Computed values

La3Au3AsP2H3 (space group R3) / HSE (remark: doubtful: it includes the strain energy of another functional's geometry) / energy of mixing from LaAuAsH and LaAuPH in the P3m1 structure -2.303 meV/atom